Calculated properties

Q: What does r²SCAN with HSE06 band edges give for a chlorine atom occupying an oxygen lattice site in BaFGaO₄Sr₂ in I4/mcm?
A: The unpaired electrons (charge +1) is 0.00, the unpaired electrons (charge 0) is 1 and the unpaired electrons (charge -1) is 0.00.

Q: What does r²SCAN with HSE06 band edges give for Cu on Sn's site in Cu2HgSnS4 in I-42m (remark: further charges may be stable)?
A: The unpaired electrons (charge -1) is 2.

Task: estimate the r²SCAN with HSE06 band edges result for a calcium atom occupying a sodium lattice site in MgNa₄O₆Te in C2 (2a position with (x, y, z) = (0, 0.32, 0)) (remark: further charges may be stable).
Answer: unpaired electrons (charge +1) 0.00 and unpaired electrons (charge 0) 1

Q: What does r²SCAN with HSE06 band edges give for a cobalt atom occupying a cadmium lattice site in CCdN₂ in R-3m?
A: The unpaired electrons (charge +1) is 0.00, the unpaired electrons (charge 0) is 3 and the unpaired electrons (charge -1) is 2.